First-principles data

HSE06 on r2SCAN geometries predicts that an O atom (neighbours Zn at 1.90 Å (which has 4 O), In at 2.02 Å (4 O), In at 2.18 Å (6 O); 2.43 Å from the defect) at interstitial H (charge 0; as H on metal; nearest metals Zn at 1.8 Å, In at 2.4 Å, Zn at 2.6 Å, In at 2.7 Å and Zn at 2.8 Å) in amorphous InGaZnO4 of low density (5.24 g/cm³) (remark: a learned potential made the glass; the structure isn't a minimum in HSE06; this form is never the stable one in HSE06) has a Ns↑ − Ns↓ in the atom's PAW sphere of 0.003 electrons and a np↑ − np↓ within the atomic PAW sphere of 0.154 electrons.